[PET-OMAD-S (machine-learned potential)] MgZr2Rh (space group P4mm, #99), uniaxially strained by +1% along [110]: mean atomic volume = 19 Å³ per atom
[MACE-MPA-0+D3(BJ) (machine-learned potential)] MgCd3S2TeSe (space group Cm): heat of formation = -0.7 eV atom⁻¹
[HSE06] Sn3SiCGe3 (space group Amm2, #38): heat of formation = 0.5 eV atom⁻¹
[PBEsol] Sr6InGa2Si3 (space group C2, #5): polycrystalline P-wave velocity = 4.311 km/s, speed of sound (shear waves, polycrystal) = 2.606 km/s, elastic-constant Debye temperature T_D = 278.2 K